| Formula | System | Method | Clamped-ion contribution to the piezoelectric constant e33 [C/m²] | Internal-strain contribution to the piezoelectric constant e33 [C/m²] | Elastic constant C33 without internal-strain relaxation [GPa] |
|---|---|---|---|---|---|
| wurtzite-type AlN with zinc substituted on 8.33% and hafnium on 8.33% of the cation sites | (0001) layer biaxially strained by -2%, one quasi-random Al40Zn4Hf4N48 structure, one polar domain | r2SCAN+rVV10 | -0.62 | 2.02 | 481 |
| polar Pca2₁ Hf0.5Zr0.5O2 with cation-site fractions of 3.12% Sc and 3.12% Ta | fully relaxed (zero stress), one Hf15Zr15ScTaO64 SQS realization, single ferroelectric domain, Voigt axes 1 ∥ long lattice vector and 3 ∥ P counted from fluorite | r2SCAN+rVV10 | 0.64 | -2.15 | 440 |
| ZrO2:Ti (Pca2₁, Ti on 6.25% of cation sites) | (001) film, +3% biaxial strain, Zr30Ti2O64 SQS cell, single domain, axis 1 = long axis, axis 3 ∥ P (fluorite reference) | r2SCAN+rVV10 | 0.54 | -3.13 | 400 |
| wurtzite AlN with 8.33% B on the cation sublattice | (0001) layer biaxially strained by 0%, one quasi-random Al44B4N48 structure, one polar domain | r2SCAN+rVV10 | -0.45 | 1.84 | 494 |
| Al0.67Sc0.33N (wurtzite), Ti content 12.5% of cation sites, compensating cation vacancies 4.17% of cation sites | no applied stress, one SQS realization with cell contents Al24Sc16Ti6N48, uniformly poled (one domain) | r2SCAN+rVV10 | -0.37 | 3.95 | 336 |
| polar orthorhombic (Pca21) HfO2 with Sc on 12.5% of the cation sites and compensating vacancies on 3.12% of the O sites | (001) film at +2% biaxial strain, one quasi-random Hf28Sc4O62 cell, single domain, axis 1 the long one and 3 along the polarization as counted from fluorite | r2SCAN+rVV10 | 0.48 | -1.99 | 422 |
| polar Pca2₁ HfO2 with cation-site fractions of 6.25% Gd and 6.25% Nb | fully relaxed (zero stress), one Hf28Gd2Nb2O64 SQS realization, single ferroelectric domain, Voigt axes 1 ∥ long lattice vector and 3 ∥ P counted from fluorite | r2SCAN+rVV10 | 0.63 | -2.14 | 446 |
| wurtzite GaN with 8.33% Y on the cation sublattice | no applied stress, one SQS realization with cell contents Ga44Y4N48, uniformly poled (one domain) | r2SCAN+rVV10 | -0.87 | 1.99 | 424 |
| wurtzite GaN with Y on 8.33% of the cation sites | (0001) film at +3% biaxial strain, one quasi-random Ga44Y4N48 cell, single domain | r2SCAN+rVV10 | -0.73 | 2.26 | 386 |
| O-doped wurtzite Al0.75Sc0.25N with O on 6.25% of anion sites and charge-compensating vacancies on 2.08% of cation sites | (0001) layer biaxially strained by +3%, one quasi-random Al35Sc12N45O3 structure, one polar domain | r2SCAN+rVV10 | -0.29 | 3.19 | 346 |
| wurtzite-type Al0.67Sc0.33N with calcium substituted on 4.17% and silicon on 4.17% of the cation sites | no applied stress, one SQS realization with cell contents Al28Sc16Si2Ca2N48, uniformly poled (one domain) | r2SCAN+rVV10 | -0.52 | 2.89 | 361 |
| vacancy-compensated Fe-doped Pca2₁ ZrO2, Fe on 12.5% of cation sites and vacancies on 3.12% of O sites | fully relaxed (zero stress), one Zr28Fe4O62 SQS realization, single ferroelectric domain, Voigt axes 1 ∥ long lattice vector and 3 ∥ P counted from fluorite | r2SCAN+rVV10 | 0.50 | -1.98 | 418 |
| wurtzite AlN with O on 6.25% of the anion sites and compensating vacancies on 2.08% of the cation sites | (0001) film at 0% biaxial strain, Al47N45O3 cell, single domain | r2SCAN+rVV10 | -0.42 | 1.89 | 460 |
| polar orthorhombic (Pca21) ZrO2 with La on 6.25% of the cation sites and Ta on 6.25% of the cation sites | (001) film at +2% biaxial strain, one quasi-random Zr28La2Ta2O64 cell, single domain, axis 1 the long one and 3 along the polarization as counted from fluorite | r2SCAN+rVV10 | 0.60 | -3.22 | 401 |
| vacancy-compensated Al-doped Pca2₁ HfO2, Al on 6.25% of cation sites and vacancies on 1.56% of O sites | (001) film, +1% biaxial strain, Hf30Al2O63 SQS cell, single domain, axis 1 = long axis, axis 3 ∥ P (fluorite reference) | r2SCAN+rVV10 | 0.52 | -2.01 | 449 |
| wurtzite AlN with 8.33% Y on the cation sublattice | (0001) layer biaxially strained by -3%, one quasi-random Al44Y4N48 structure, one polar domain | r2SCAN+rVV10 | -0.62 | 1.76 | 493 |
| wurtzite Al0.83Sc0.17N with 12.5% In on the cation sublattice | no applied stress, one SQS realization with cell contents Al34Sc8In6N48, uniformly poled (one domain) | r2SCAN+rVV10 | -0.56 | 2.35 | 399 |
| wurtzite AlN with 16.7% In on the cation sublattice | (0001) layer biaxially strained by -2%, one quasi-random Al40In8N48 structure, one polar domain | r2SCAN+rVV10 | -0.61 | 1.67 | 490 |
| wurtzite Al0.75Sc0.25N with 8.33% La on the cation sublattice | (0001) layer biaxially strained by 0%, one quasi-random Al32Sc12La4N48 structure, one polar domain | r2SCAN+rVV10 | -0.56 | 2.82 | 362 |
| wurtzite GaN with 4.17% B on the cation sublattice | (0001) layer biaxially strained by +2%, one quasi-random Ga46B2N48 structure, one polar domain | r2SCAN+rVV10 | -0.79 | 1.78 | 447 |
| wurtzite-type Al0.67Sc0.33N with magnesium substituted on 2.08% and titanium on 2.08% of the cation sites | no applied stress, one SQS realization with cell contents Al30Sc16TiMgN48, uniformly poled (one domain) | r2SCAN+rVV10 | -0.52 | 3.16 | 356 |
| wurtzite ZnO with 16.7% Mg on the cation sublattice | (0001) layer biaxially strained by -1%, one quasi-random Zn40Mg8O48 structure, one polar domain | r2SCAN+rVV10 | -0.62 | 1.85 | 320 |
| wurtzite-type AlN with magnesium substituted on 16.7% and hafnium on 16.7% of the cation sites | no applied stress, one SQS realization with cell contents Al32Mg8Hf8N48, uniformly poled (one domain) | r2SCAN+rVV10 | -0.45 | 2.81 | 397 |
| polar orthorhombic (Pca21) ZrO2 with 12.5% Ce on the cation sites, the dopants filling adjacent cation planes in turn, normal to the b axis | fully relaxed (zero stress), Zr28Ce4O64 supercell, single ferroelectric domain, Voigt axes 1 ∥ long lattice vector and 3 ∥ P counted from fluorite | r2SCAN+rVV10 | 0.64 | -2.66 | 415 |